* SnSe7 [No. 1]: r2SCAN+rVV10 V/N 28.5 Å³ per atom